DFT results

At the PBE level, Ga10Fe2HfSr (Pmmm) shows an enthalpy of formation of -0.2 eV per atom.
According to MACE-MPA-0 (machine-learned potential), NaScZr2O6 (Amm2) has an enthalpy of formation of -3.1 eV per atom.
At the PBEsol level, AuIn3 (C2/m) shows an enthalpy of formation of -0.1 eV per atom.
At the r2SCAN level, YLuZr$_{2}$O$_{7}$ (Imma, #74) shows an enthalpy of formation of -3.8 eV per atom.
At the PBE+D3(BJ) level, ScBiSe$_{2}$Te (R3m, #160) shows an enthalpy of formation of -1.0 eV per atom.
According to MACE-MPA-0 (machine-learned potential), Mg$_{2}$BeZnTe$_{4}$ (R3m, #160) has an enthalpy of formation of -0.6 eV per atom.
At the SevenNet-l3i5 (machine-learned potential) level, VZrTi$_{2}$N$_{4}$ (C2/m, #12) shows an enthalpy of formation of -1.5 eV per atom.
At the PBE level, Ca$_{2}$ZrTiO$_{6}$ (Pmm2, #25) shows an enthalpy of formation of -3.2 eV per atom.
At the PET-OMat-S (machine-learned potential) level, CaSnPbCl$_{6}$ (P312, #149) shows an enthalpy of formation of -1.7 eV per atom.
At the PBEsol level, GaSc2AlN4 (P2/m) shows an enthalpy of formation of -1.4 eV per atom.
According to r2SCAN, Pd$_{2}$Pt$_{2}$GeSi$_{3}$ (Pm, #6) (remark: doubtful: it includes the strain energy of another functional's geometry) has an enthalpy of formation of -0.6 eV per atom.
At the PBE+U level, Ag$_{2}$NiSi$_{2}$O$_{6}$ (Fdd2, #43) shows an enthalpy of formation of -2.0 eV per atom.
At the PBE+D3(BJ) level, RbPbBr2I (P4/mmm) shows an enthalpy of formation of -1.4 eV per atom.
According to PBEsol, LiSi$_{2}$ (P-3m1, #164) has an enthalpy of formation of 0.0 eV per atom.
According to PBE, TlGaTeSe (P4/mbm) (remark: doubtful: it includes the strain energy of another functional's geometry) has an enthalpy of formation of -0.4 eV per atom.
At the PBE level, CoZnO$_{2}$ (P1, #1) shows an enthalpy of formation of -1.0 eV per atom.